Simulation summary

Mo3Si [Pm-3n, no. 223], Cr on the Si site / DFT-r2SCAN (remark: not checked against measurements) / defect formation energy of dissolved Cr, chemical potentials fixed by bulk Cr and bulk Si: 2.08 eV
Y atom inserted into amorphous La2O3, q = +3 e, Fermi level in mid-gap, arithmetic mean over the global-minimum sites of the cells / PBEsol on r2SCAN geometries (remark: not checked against measurements; a learned potential made the glass; the glass settled further in some cells) / solution energy with bulk yttrium as the reference state: -6.67 eV / solution energy relative to an isolated Y atom: -11.29 eV
ScAl [Pm-3m, no. 221], Be on the Al site, chemical-potential range limited by precipitation of the pure elements or by vacancies forming spontaneously, without other compounds as competing phases / DFT-r2SCAN (remark: not checked against measurements) / defect formation energy of dissolved Be, Sc-rich chemical potentials, bulk Be reference: -0.23 eV / defect formation energy of dissolved Be, Al-rich chemical potentials, bulk Be reference: 0.75 eV
W2C [P-31m], Cd on C's site, the lowest of the inequivalent sites, rich limits set by the pure elements or spontaneous vacancies, ignoring other compounds / optB86b-vdW on r2SCAN geometries (remark: not checked against measurements) / defect formation energy of dissolved Cd, W-rich chemical potentials, bulk Cd reference: 6.79 eV / defect formation energy of dissolved Cd, C-rich chemical potentials, bulk Cd reference: 6.95 eV
Ru2Al3 [I4/mmm], Fe on Ru's site / PBEsol on r2SCAN geometries (remark: not checked against measurements) / defect formation energy of dissolved Fe, chemical potentials fixed by bulk Fe and bulk Ru: 1.20 eV
ZrC [Fm-3m, no. 225], Ni on the Zr site, chemical-potential range limited by precipitation of the pure elements or by vacancies forming spontaneously, without other compounds as competing phases / PBEsol on r2SCAN geometries (remark: not checked against measurements) / defect formation energy of dissolved Ni, Zr-rich chemical potentials, bulk Ni reference: 5.19 eV / defect formation energy of dissolved Ni, C-rich chemical potentials, bulk Ni reference: 4.23 eV
amorphous SiO2 (densified) containing one interstitial In atom, q = +2 e, Fermi level in mid-gap, arithmetic mean over the global-minimum sites of the cells / DFT-r2SCAN (remark: not checked against measurements; the glass is a bond-switching model) / solution energy with bulk indium as the reference state: 3.37 eV / solution energy relative to an isolated In atom: 0.98 eV
TaN [P-62m, no. 189], Pd on the N site, chemical-potential range limited by precipitation of the pure elements or by vacancies forming spontaneously, without other compounds as competing phases / PBEsol on r2SCAN geometries (remark: not checked against measurements; may not be converged with the cell's size) / defect formation energy of dissolved Pd, Ta-rich chemical potentials, bulk Pd reference: 5.24 eV / defect formation energy of dissolved Pd, N-rich chemical potentials, bulk Pd reference: 7.93 eV
IrO2 [P42/mnm, no. 136], Bi on the Ir site / optB86b-vdW on r2SCAN geometries (remark: not checked against measurements) / defect formation energy of dissolved Bi, chemical potentials fixed by bulk Bi and bulk Ir: 0.78 eV
NbB2 [P6/mmm, no. 191], Fe on the B site / DFT-r2SCAN (remark: not checked against measurements; the ideal crystal is unstable in this method) / defect formation energy of dissolved Fe, chemical potentials fixed by bulk Fe and bulk B: 1.23 eV
TiAlN2 [I41/amd, no. 141], I interstitial, ground-state site, I source gas: I2 / PBEsol on rescaled r2SCAN geometries (remark: not checked against measurements; the small cell strains the interstitial, raising its energy) / heat of solution without zero-point correction: 13.48 eV / energy of solution corrected for zero-point vibrations using r2SCAN frequencies: 13.52 eV
Mo atom inserted into amorphous La2Si2O7, q = +1 e, Fermi level in mid-gap, arithmetic mean over the global-minimum sites of the cells / DD-PBE0 on r2SCAN geometries (remark: not checked against measurements; a learned potential made the glass) / solution energy relative to an isolated Mo atom: -2.63 eV
IrSi [Pnma, no. 62], Au on the Ir site, chemical-potential range limited by precipitation of the pure elements or by vacancies forming spontaneously, without other compounds as competing phases / PBEsol on r2SCAN geometries (remark: not checked against measurements) / defect formation energy of dissolved Au, Ir-rich chemical potentials, bulk Au reference: 0.99 eV / defect formation energy of dissolved Au, Si-rich chemical potentials, bulk Au reference: -0.47 eV
MoP [P-6m2, no. 187], C interstitial, stablest configuration, C reservoir: diamond / RPBE on rescaled r2SCAN geometries (remark: not checked against measurements) / heat of solution without zero-point correction: 3.69 eV
one Ag interstitial in FSG (SiOF) with 7% F, charge state 0, averaged over the lowest-energy site in each cell / DD-PBE0 on r2SCAN geometries (remark: not checked against measurements; the glass is a bond-switching model) / solution energy relative to an isolated Ag atom: 0.16 eV
GeSe2 (amorphous), one Kr atom, lowest-energy site in one cell, centered 1.89 Å from the nearest atom of the pristine glass, shortest contact Kr–Se 3.53 Å / PBE0-D3(BJ) on r2SCAN+rVV10 geometries (remark: not checked against measurements; a learned potential made the glass; counted from a lower form of the glass) / incorporation energy E_inc (free-gas reference, negative means bound): -0.22 eV
RhAl [Pm-3m], P trapped at a vacancy of Al, P next to 8 Rh and 6 Al, including the vacancy's formation, P taken from PH3 with release of H2, removed Al referred to the pure element / r2SCAN+rVV10 on rescaled r2SCAN geometries (remark: not checked against measurements) / heat of solution without zero-point correction: 2.60 eV / energy of solution corrected for zero-point vibrations using r2SCAN frequencies: 2.40 eV
an extra Al atom in amorphous GeSe, charge +2, Fermi level at mid-gap, mean over cells' lowest sites / r2SCAN+rVV10 on r2SCAN geometries (remark: not checked against measurements; a learned potential made the glass; charge or spin leaves the guest in some cells) / solution energy with bulk aluminum as the reference state: -0.58 eV / solution energy relative to an isolated Al atom: -4.32 eV
amorphous MgAl2O4, one Ne atom, at one cell's lowest site, centred 2.33 Å from the nearest atom of the undisturbed glass, closest contact Ne to O 2.49 Å / r2SCAN+rVV10 (remark: not checked against measurements; a learned potential made the glass) / incorporation energy E_inc (free-gas reference, negative means bound): 0.47 eV / ZPE correction to E_sol: 0.04 eV
Mo atom inserted into amorphous TiSi2O6, charge state 0, averaged over the lowest-energy site in each cell / HSE06 on r2SCAN geometries (remark: not checked against measurements; a learned potential made the glass; charge or spin leaves the guest in some cells; an electronic state is unsure) / solution energy relative to an isolated Mo atom: -2.52 eV
W atom inserted into amorphous Si4O5N2, charge state 0, averaged over the lowest-energy site in each cell / HSE06 on r2SCAN geometries (remark: not checked against measurements; a learned potential made the glass) / solution energy relative to an isolated W atom: -3.51 eV
Mo2N [I41/amd], K on Mo's site / DFT-r2SCAN (remark: not checked against measurements; the host's order may not be its lowest; the perfect host can distort, which makes this less sure; the ideal crystal is unstable in this method) / defect formation energy of dissolved K, chemical potentials fixed by bulk K and bulk Mo: 2.87 eV
TiC [Fm-3m], Ca on Ti's site / optB86b-vdW on r2SCAN geometries (remark: not checked against measurements) / defect formation energy of dissolved Ca, chemical potentials fixed by bulk Ca and bulk Ti: 5.36 eV
Mo2C [Pbcn], Cd on C's site, rich limits set by the pure elements or spontaneous vacancies, ignoring other compounds / RPBE on r2SCAN geometries (remark: not checked against measurements) / defect formation energy of dissolved Cd, Mo-rich chemical potentials, bulk Cd reference: 7.36 eV / defect formation energy of dissolved Cd, C-rich chemical potentials, bulk Cd reference: 7.91 eV
ZrN [Fm-3m, no. 225], Ir on the Zr site / RPBE on r2SCAN geometries (remark: not checked against measurements) / defect formation energy of dissolved Ir, chemical potentials fixed by bulk Ir and bulk Zr: 5.22 eV
Ni atom inserted into amorphous MgSiO3, q = +2 e, Fermi level in mid-gap, arithmetic mean over the global-minimum sites of the cells / r2SCAN+rVV10 on r2SCAN geometries (remark: not checked against measurements; a learned potential made the glass; the glass settled further in some cells) / solution energy with bulk nickel as the reference state: 1.71 eV / solution energy relative to an isolated Ni atom: -3.14 eV
TiO2 (amorphous), one triplet O2 molecule, most stable site in a single supercell, center 2 Å from the nearest unperturbed host atom, shortest guest–host distance d(O–O) = 2.34 Å / rev-vdW-DF2 on r2SCAN+rVV10 geometries (remark: not checked against measurements; a learned potential made the glass; the search can miss sites where the gas takes an electron or reacts) / incorporation energy E_inc (free-gas reference, negative means bound): 0.94 eV
Ta2C [P-3m1, no. 164], Os on the Ta site / DFT-r2SCAN (remark: not checked against measurements) / defect formation energy of dissolved Os, chemical potentials fixed by bulk Os and bulk Ta: 2.03 eV
RuAl [Pm-3m, no. 221], Ca on the Ru site, chemical-potential range limited by precipitation of the pure elements or by vacancies forming spontaneously, without other compounds as competing phases / optB86b-vdW on r2SCAN geometries (remark: not checked against measurements) / defect formation energy of dissolved Ca, Ru-rich chemical potentials, bulk Ca reference: 2.17 eV / defect formation energy of dissolved Ca, Al-rich chemical potentials, bulk Ca reference: 0.91 eV
WC [P-6m2, no. 187], Cd interstitial / PBEsol on r2SCAN geometries (remark: not checked against measurements; it pushes an atom of C off its site) / E_sol(Cd) vs. bulk Cd: 14.11 eV
ZrSi2 [Cmcm, no. 63], Al interstitial / optB86b-vdW on r2SCAN geometries (remark: not checked against measurements) / E_sol(Al) vs. bulk Al: 2.53 eV
an extra Mo atom in amorphous Y2O3, charge +4, Fermi level at mid-gap, mean over cells' lowest sites / DFT-r2SCAN (remark: not checked against measurements; a learned potential made the glass; the glass settled further in some cells) / solution energy with bulk molybdenum as the reference state: 0.78 eV / solution energy relative to an isolated Mo atom: -4.83 eV